DFT results

Compound & System & Functional & Nearest-neighbour distance from the molecule's Cl to surface W [Å] & Nearest molecule-to-surface W-W distance [Å] & Vertical position of the precursor's W atom relative to the topmost non-hydrogen atom of the unperturbed layer, positive above [Å] & Q_Bader(adsorbate) [e] \\
\hline
clean W(110) surface & WCl5 adsorbed on a full inhibitor layer of aniline (bound by aniline → C6H6N* + ½ H2; 2.7 per nm²), less one molecule per cell,, 1.48 nm² cell & r2SCAN+rVV10 & 2.46 & 2.64 & 0.0 & -1.84 \\